rev-vdW-DF2 predicts that SnCl2F2 (space group P2/c) has a magnetic moment of 0.0 μB/atom.
r2SCAN+rVV10 predicts that IrB (space group P-6m2) has a magnetic moment of 0.0 μB/atom.
r²SCAN predicts that Dy4Ge3Se3S9 (space group R3c) (remark: 4f moments left out) has a magnetic moment of 0.0 μB/atom.
r²SCAN predicts that Ni3Sb (space group I4/mmm) has a magnetic moment of 0.0 μB/atom.
r²SCAN predicts that Cs2TiO3 (space group Cmce) has a magnetic moment of 0.0 μB/atom.
r2SCAN+rVV10 predicts that SrO2 (space group Immm) has a magnetic moment of 0.0 μB/atom.
HSE06 gives KAlTe2 (space group I-42d) a magnetic moment of 0.0 μB/atom.
HSE06 gives KInC2O6 (space group C2/c) a magnetic moment of 0.0 μB/atom.
r2SCAN+U gives O3-LiFeO2 a magnetic moment of 0.0 μB/atom.
r²SCAN gives RhAsSe (space group P213) a magnetic moment of 0.0 μB/atom.
r²SCAN predicts that ThCr2Si2-type BaPd2As2 (space group I4/mmm) has a magnetic moment of 0.0 μB/atom.
r²SCAN predicts that Li6AgBiO6 (space group R-3m) has a magnetic moment of 0.0 μB/atom.
PBEsol gives La2RuAl (space group Fm-3m) a magnetic moment of 0.0 μB/atom.
r²SCAN gives MgMo3SeS3 (space group P1) a magnetic moment of 0.0 μB/atom.
r2SCAN+rVV10 gives MgAl3Te4I (space group P3m1) a magnetic moment of 0.0 μB/atom.
r²SCAN predicts that NaTmPb2 (space group P4/mmm) (remark: 4f moments left out) has a magnetic moment of 0.0 μB/atom.
r²SCAN gives Rb2CaNiH6 (space group Fm-3m) a magnetic moment of 0.0 μB/atom.
r²SCAN gives SnS (space group P63/mmc) a magnetic moment of 0.0 μB/atom.
r²SCAN predicts that MgMo3N4 (space group R-3m) has a magnetic moment of 0.0 μB/atom.
r2SCAN+rVV10 gives KVBr6 (space group R-3) a magnetic moment of 0.0 μB/atom.
r²SCAN gives CsAu2F7 (space group C2) a magnetic moment of 0.0 μB/atom.
r2SCAN+rVV10 predicts that alpha-CsSnI3 has a magnetic moment of 0.0 μB/atom.
r²SCAN gives Ba2Pd2Si (space group Fdd2) a magnetic moment of 0.0 μB/atom.
r²SCAN predicts that AcGe3 (space group P63/mmc) has a magnetic moment of 0.0 μB/atom.
r²SCAN predicts that SrPt3P (space group I4mm) has a magnetic moment of 0.0 μB/atom.
r2SCAN+rVV10 gives LuYSb2 (space group P4/mmm) a magnetic moment of 0.0 μB/atom.
r²SCAN gives CaMgAl (space group P-62m) a magnetic moment of 0.0 μB/atom.
r2SCAN+rVV10 predicts that TlTaBr8 (space group P-1) has a magnetic moment of 0.0 μB/atom.
r²SCAN gives Na3PO4 (space group I-42m) a magnetic moment of 0.0 μB/atom.
r²SCAN gives Hf3B2N2 (space group R3m) a magnetic moment of 0.0 μB/atom.
PBEsol predicts that RbCl (space group F-43m) has a magnetic moment of 0.0 μB/atom.
r²SCAN predicts that AuRhO2 (space group P63/mmc) has a magnetic moment of 0.0 μB/atom.